Nb3NiSi3 [C2/m, #12], face: (0 0 1), rich: Si | r2SCAN meta-GGA | surface energy of the most stable (001) termination in the Si-rich limit: 1.90 J/m² | work function Φ of the lowest-energy (001) surface termination at the Si-rich limit: 4.53 eV